Computed values

crystal	experiment	method	theoretical band-gap energy [eV]
B-ditantalum pentoxide	Ta2O5 (phase not stated): band gap = 3.9 eV	HISS	5.51